When a free-standing (100) film of 6 cation layers cut from body-centred tetragonal (P42/mnm) AlN (indexed on a 5.3 × 5.3 × 3.1 Å cell, 2×1 cell, with 3 H2O taken up on each face per 33 Å² cell) is calculated with r2SCAN+rVV10 (remark: the same calculation in HSE06 missed its lab check; sensitive to the arrangement of H; the k-mesh can miss a band edge), the ionization energy from the bulk VBM averaged over both surfaces is 5.49 eV. We ran LAK on r2SCAN geometries on a Zn atom (bonded to 4 O at 1.95 to 2.00 Å) in a-In–Ga–Zn–O with cation ratio In:Ga:Zn = 2:1:2 (defect-free, quenched sample 7) (remark: such values missed their lab check; a learned potential made the glass; the sign means little, as η is near 1) and found that its ⁶⁷Zn quadrupole coupling constant (C_Q) is 12.7 MHz. We ran DFT (r2SCAN) on a Ga atom (bonded to 4 O; to 5 O without the defect; 2.83 Å from the defect) at an O vacancy with one H 3.9 Å away (charge -1; as H on metal; the missing O was bonded to 3 Ga; the metals nearest to the vacant site are Ga at 1.3 Å, Ga at 1.5 Å, Zn at 1.8 Å, Zn at 3.2 Å and Zn at 3.3 Å) in amorphous GaZnO_x (Ga/Zn = 1/1) (remark: such values missed their lab check; a learned potential made the glass; metals trap two of the electrons) and found that its C_Q(⁷¹Ga) is 12.7 MHz and its quadrupolar asymmetry parameter ηQ is 0.54. We ran transition-state theory on PBEsol with r2SCAN+rVV10's prefactor on a Zr monomer on Al(111) (remark: the same calculation in r2SCAN+rVV10 missed its lab check on barriers; only a scale, as the barrier is under 3 kT) and found that its hopping rate per path in the easiest direction at 400 °C is 1.4e+11 s⁻¹. We ran DD-PBE0 on HSE06 geometries on a silicon-for-aluminum substitution adjacent to a zinc-for-aluminum substitution in α-alumina (charge +1, spin 1/2, about C1 symmetry, nucleus: Al with 6 O at 1.85 to 1.97 Å, 1.86 Å from the atom with the most spin) (remark: the isotropic part lacks core polarization) and found that its isotropic hyperfine parameter a for ²⁷Al is -11.8 MHz and its ²⁷Al dipolar hyperfine coupling b (A∥ = a_iso + 2b) is -0.42 MHz. When an O atom (bonded to 3 In and 1 Ga; 3.41 Å from the defect) at an O vacancy holding two H (charge +2; as one H on metal and a hydroxyl; the missing O was bonded to 1 In, 1 Ga and 1 Zn; nearest metals Zn at 1.9 Å, Ga at 1.9 Å, In at 2.3 Å, Ga at 3.3 Å and In at 3.7 Å) in amorphous In-Ga-Zn oxide (In:Ga:Zn = 3:2:1) is calculated with DFT (r2SCAN) (remark: such values missed their lab check; a learned potential made the glass), the ¹⁷O quadrupolar coupling constant C_Q is 2.73 MHz and the quadrupolar asymmetry parameter ηQ is 0.83. When an O atom (bonded to 4 In; 3.75 Å from the defect) at interstitial H (charge +1; as a hydroxyl; nearest metals In at 2.5 Å, Ga at 2.6 Å, In at 2.6 Å, Ga at 2.8 Å and In at 2.8 Å) in amorphous In-Ga oxide (In:Ga = 2:1) is calculated with HSE06 on r2SCAN geometries (remark: such values missed their lab check; a learned potential made the glass), the ¹⁷O quadrupolar coupling constant C_Q is 1.86 MHz. When an O atom (bonded to 1 In and 2 Zn; 3.56 Å from the defect) at an O vacancy (charge +2; the missing O was bonded to 1 In and 2 Zn; nearest metals Zn at 2.0 Å, In at 2.1 Å, Zn at 2.4 Å, Zn at 3.4 Å and Zn at 3.4 Å) in amorphous InZnO_x (In/Zn = 1/1) is calculated with DFT (r2SCAN) (remark: not checked against measurements; a learned potential made the glass; includes a lasting rearrangement of the glass; without the cell's charged background, about 0.2 eV higher per unit of positive charge; with the core hole its sign may differ), the initial-state O 1s core-level binding energy shift relative to the O average in the defect-free film is -0.38 eV and the ΔEB(O 1s, initial state) with respect to the same site in the defect-free cell is 0.02 eV. When a single W adatom on bare TaC(100) is calculated with r2SCAN+rVV10, the shortest distance to an C atom at the most stable adsorption site is 1.91 angstrom, the height h at the preferred adsorption site, above the top atom of the clean surface is 1.73 angstrom, the net atomic charge from Bader analysis at the most stable site is 0.44 e and the abs(ms) of the adatom from Hirshfeld partitioning, lowest-energy adsorption site is 0.00 μ_B. We ran RPBE//r2SCAN+rVV10 on the ligand transfer F* + HCOOH → HCOO* + HF, which hands HCOO to a top Al atom (originally bonded to 4 F and 2 O) on amorphous AlOF (a-AlOF) (1.39 nm² cell) (remark: not checked against measurements; one site of one small amorphous model; other bonds change too; the starting site has a lower form) and found that its initial-state adsorption energy E_ads (negative values indicate binding) is -1.37 eV and its reaction energy before product desorption, relative to the separated reactants is 0.55 eV. When a free film of α-PbO2-type (Pbcn) GeO2 (with water at a chemical potential of -1.5 eV from a free molecule's energy at 0 K, from bulk and surface energies alone) is calculated with LDA on r2SCAN+rVV10 geometries (remark: the same calculation in r2SCAN+rVV10 missed its lab check; rough under about 2 nm), the thickness below which it is more stable than the rutile (P42/mnm) phase (at that phase's density) is 0.71 nm. When SiHI2 adsorbed on a Co/Si-terminated CoSi(100) slab already carrying 3.2 Me-amd per nm² (1.56 nm² cell, Me-amd: N,N'-dimethylacetamidinate) is calculated with rev-vdW-DF2 (remark: this method missed its lab check on clean surfaces; the layer has a lower arrangement that the search missed; the clean surface's cell may differ in width), the change in E_ads with respect to the pristine surface (positive = less strongly bound) is 1.38 eV.